Calculated properties

Compound & Space group & System & Functional & Remark & Result \\
\hline
monoclinic ZrO$_2$ & - & Pt dopant on a Zr site, overall spin moment 1 μB when the defect charge is -3, 0 μB when it is -4, metastable arrangement when it is -3 & HISS & it has rearranged away from the named sites; one charge is never the lowest (negative U); the host also self-traps holes; such values missed their lab check & vertical luminescence energy for valence-band hole capture, initial defect charge -4 3.07 eV; vertical photoionisation energy for hole release from charge state -3 5.95 eV \\
monoclinic HfO$_2$ & P2$_1$/c & Sr dopant on a Hf site complexed with a Zr dopant on a Hf site, spin-1/2 center with charge -1 and roughly C1 symmetry & r²SCAN on HSE06 geometries & - & total spin population on the Hf atoms -0.02 electrons; total spin population on the O atoms 1.01 electrons; total spin population on the Sr atoms 0.02 electrons; total spin population on the Zr atoms 0.00 electrons \\
β-Si$_3$N$_4$(0001) with 6.0 NH$_2$/nm² and 6.0 NH/nm² & - & band of the Mo-N stretch of N bonded to Mo and Si (mixed with the twist of NH2 bonded to two Si; Si-N stretch of N bonded to Mo and Si; one mode per cell) at the reacting site after the step N-H* + MoCl5 → N-MoCl4* + HCl, 1.5 nm² surface cell & DFT (PBEsol) & such values missed their lab check in r2SCAN+rVV10; other bonds also changed, which the equation doesn't show; the product may have lower forms & vibrational frequency in the harmonic approximation 1059 cm^-1 \\
amorphous form of InGaZnO$_4$ & - & H on metal at interstitial H (charge -1) & LAK on r²SCAN geometries & such values missed their lab check, which had only other elements; a learned potential made the glass; some sites aren't minima in HSE06; some sites include a lasting rearrangement of the glass; most sites probably have a lower form & magnitude of the ²H quadrupole coupling constant C_Q (e²qQ/h), mean of 10 sites bonded to 2 In 0.060 MHz; ²H NQCC magnitude abs(C_Q), averaged over the 13 sites where it is bonded to 1 In and 1 Zn 0.067 MHz \\